Ba3CaSb2O (P4/mmm) by PBE -> energy of formation -1.17 eV per atom